{"compound": "hexagonal CuAuPt2", "space_group": "P63/mmc", "method": "PBEsol", "bulk modulus [GPa]": 226}
{"compound": "trigonal Pt2CoO6", "space_group": "P-31m", "method": "PBEsol", "volume [Å³/atom]": 10.2}
{"compound": "Ni5Ga2Sb", "space_group": "I4/mmm", "system": "neutral Ga-on-Sb antisite, 32-atom cell, from the pure elements", "method": "r2SCAN+SOC", "remark": "doubtful: it includes the strain energy of another functional's geometry", "formation energy [eV]": -0.53}
{"compound": "TlHF2", "system": "film with its surfaces parallel to the (100) planes, thickness: approx. 9 Å, indexing: ordered cell", "method": "PBEsol", "ionization energy [eV]": 6.85}
{"compound": "rhombohedral Zr3O2", "space_group": "R-3c", "method": "r2SCAN+D3(BJ)", "formation energy [eV/atom]": -2.34}
{"compound": "tetragonal HgMnC4N4Se4", "space_group": "I-4", "system": "substitutional boron on the carbon site, 1-in-8 replacement", "method": "PBEsol", "lattice constant a [Å]": 10.98, "lattice constant c [Å]": 5.267, "mean distance from the doped site to its nearest neighbour [Å]": 1.290, "change in volume per atom [%]": 0.910}
{"compound": "rhombohedral Sc2Te3(11-20) surface", "space_group": "R-3", "system": "7.0 Å thick", "method": "r2SCAN", "electron affinity [eV]": 4.57}
{"compound": "tetragonal Cu2AgPt(110) surface", "space_group": "P4/mmm", "system": "7.9 Å thick", "method": "EV93", "remark": "doubtful", "density of states within about 0.2 eV of the Fermi level [states/eV per atom]": 0.478}
{"compound": "L21 InPd2Sc", "method": "HSE06", "calculated band gap [eV]": 0.00}
{"compound": "orthorhombic YGe3(110) surface", "space_group": "Cmcm", "system": "3.9 Å thick", "method": "r2SCAN", "mean distance to the nearest neighbour [Å]": 2.504, "distance between the film's outermost nuclei [Å]": 2.520, "shortest distance between two atoms [Å]": 2.423}
{"compound": "trigonal In3Rh2(0001) surface", "space_group": "P-3m1", "system": "21.9 Å thick", "method": "HSEsol", "calculated band gap [eV]": 0.00}
{"compound": "monoclinic BaLiPO4", "system": "substitutional silicon on the phosphorus site, 1-in-6 replacement", "method": "HSE06", "lattice constant a [Å]": 5.221, "lattice constant b [Å]": 8.869, "lattice constant c [Å]": 8.608, "mean distance from the doped site to its 4 nearest neighbours [Å]": 1.620, "change in volume per atom [%]": 0.762}